| Compound | Space group | Case | Functional | Remark | Calculated Eg [eV] | measured |
|---|---|---|---|---|---|---|
| CsTiO(PO4) | P-3 | - | DFT-r2SCAN | - | 4.09 | - |
| EuTc5H4 | Cmmm | - | DFT-r2SCAN | - | 0.00 | - |
| BaInHO2 | P4/mmm | - | DFT-HSE06 | - | 2.03 | - |
| Ba3RhSe5 | P63/mcm | no spin | DFT-r2SCAN | - | 0.00 | - |
| MgFeO2 | I41/amd | - | r2SCAN+U | - | 2.31 | - |
| CdSnSeBr2 | Cmcm | - | DD-r2SCANH with spin-orbit coupling | - | 3.26 | - |
| Cr2TaWO8 | P2 | - | DFT-HSE06 | - | 0.15 | - |
| HfSnO4 | I41/a | - | r2SCANh | - | 4.80 | - |
| LaHTe | P-6m2 | - | DFT-HSE06 | - | 2.46 | - |
| Pm2O3 | C2/m | - | DFT-PBEsol | 4f levels left out | 3.66 | - |
| Ra2FeO4 | C2/m | - | DFT-r2SCAN | - | 1.02 | - |
| SnTe | Pnma | - | DFT-HSE06 | - | 0.32 | SnTe (NaCl type, Fm-3m): band gap 0.18 eV (300 K) |